Simulation summary

[r2SCANh] monoclinic In7HfV7O28(CO4) (#8): V/N = 13.0 Å³ per atom